Calculated properties

Compound	Symmetry	System	Method	Remark	Formation enthalpy [eV atom⁻¹]	experiment
lanthanum yttrium oxide	P3m1	-	DFT (PBE)	-	-3.49	-
Li2NbAsO6	R3	-	MACE-MPA-0 (machine-learned potential)	-	-2.12	-
HfZrTiN3	Imm2	-	DFT (PBEsol)	-	-1.93	-
Sc2InGaS6	R3	-	PW91	doubtful: it includes the strain energy of another functional's geometry	-1.20	-
Sn3GeSi2	P3m1	-	DFT (PBEsol)	-	0.10	-
CuMnV2O6	R3	-	PBE+U	-	-2.06	-
lanthanum scandate	I4/mcm	-	BLYP	doubtful: it includes the strain energy of another functional's geometry	-3.64	-
Al3CoN	R3m	-	DFT-LDA	doubtful: it includes the strain energy of another functional's geometry	-0.32	-
Li2CdSrH6	P4/mmm	-	PET-OMat-S (machine-learned potential)	-	-0.11	-
zirconium monosilicide	Cmmm	-	r2SCAN meta-GGA	-	-0.56	ZrSi (phase not stated): formation enthalpy = -154.9 kJ/mol, or -0.8027 eV/atom
NbSi2C3	I-4m2	-	PET-OMat-S (machine-learned potential)	-	0.06	-
Ta2MoC3	I4/mmm	-	optB88-vdW	doubtful: it includes the strain energy of another functional's geometry	-0.44	-
Tm2Co12As7	P-6	-	DFT (PBE)	-	-0.46	-
CaGa2ZrO6	R32	-	DFT (PBE)	doubtful: it includes the strain energy of another functional's geometry	-2.37	-
Y3Sc3InN7	R3m	-	DFT-LDA	-	-2.09	-
Zr7P4O8	P-1	-	SevenNet-l3i5 (machine-learned potential)	-	-2.30	-
Ge2Mo3C3Sn2	P3m1	-	vdW-DF-cx	-	0.49	-
Ga4Al2N3P3	Cm	-	DFT (PBE)	doubtful: it includes the strain energy of another functional's geometry	-0.45	-
ordered SnS0.5Se0.5	P4/nmm	-	DFT (PBEsol)	-	-0.45	-
Al3B5As8	P3m1	-	PBE+D3(BJ)	-	0.23	-
Pt2Ru2GeSi3	Pm	-	DFT (PBEsol)	doubtful: it includes the strain energy of another functional's geometry	-0.63	-
GeSi2	I-4m2	-	DFT (PBE)	-	0.02	-
Al2PBi	R-3m	-	r2SCAN meta-GGA	-	-0.06	-
CuInO2	P-6m2	-	DFT (PBEsol)	-	-0.90	-
YGa7N8	Cmmm	-	SevenNet-0 (machine-learned potential)	-	-0.27	-
BaSrZr2O6	I-42m	-	DFT (PBE)	-	-3.28	-
Sn3PtTe8	P-3m1	-	SCAN	doubtful: it includes the strain energy of another functional's geometry	-0.16	-
4H-zinc sulfide	P63mc	initial symmetry P63mc, configuration 2	MACE-MPA-0 (machine-learned potential)	-	-0.81	ZnS (sphalerite, F-43m): formation enthalpy = -205.98 kJ/mol (298.15 K)
VWO5	I4mm	-	DFT (PBEsol)	-	-2.15	-
CaGe2	P-3m1	-	DFT (PBE)	-	-0.47	-
LuZnFeO4	R3m	-	DFT (PBEsol)	-	-2.13	-
ordered Sn0.5Ge0.5Te	P4/mmm	-	DFT-LDA	-	-0.17	-